DFT results

With PBEsol ΔSCF on r2SCAN+rVV10 geometries, we obtain for a surface W atom (bonded to 10 W, and to Cl of the adsorbate; level with the adsorbate-free surface's top heavy atom; one of 2 alike) beside intact adsorbed ZrCl4 on bare W(110) (coverage 0.88 per nm²) (remark: its lab check passed, but had no case like this; partly dissociated, with a bond stretched by over 18%) a W 4f7/2 BE (vs. E_F, one-point calibration to experiment) of 31.23 eV and a W 4f7/2 binding energy shift relative to the substrate peak of -0.16 eV.